Computed values

According to TASK, substitutional Si on the C site near the SiO$_2$/4H-SiC(11$\bar{2}$0) interface (2.0 Å into the 4H-SiC from interface 1, at a site bonded to 4 Si) (remark: one site in one model; one charge is only metastable; includes a wider rearrangement of the stack; the same calculation in HSE06 missed its lab check) has a transition level above valence band of 4H-SiC (0/-1) of 3.02 eV and a transition level above valence band of 4H-SiC (-1/-2) of 3.18 eV.
According to TASK, a vacant C site near the interface of Al$_2$O$_3$ on 4H-SiC(0001) (1.4 Å into the 4H-SiC from interface 1, the Si face, (0001), of 4H-SiC against Al2O3, at a site bonded to 4 Si) (remark: one site in one model; the same calculation in HSE06 missed its lab check) has a transition level above valence band of 4H-SiC (0/-2) of 2.62 eV.